Calculations on the reaction SiCl2(g) → SiCl2* (addition to dangling bonds; the Si atom bridges the two sites) at the two atoms of one dimer (bare Si and bare Si) on otherwise Cl-covered Si(001)-2×1 (2.36 nm² cell) with r2SCAN+rVV10 (remark: one of the step's bonds has already formed) yield a zero-point correction to the adsorption energy before reaction of 0.06 eV.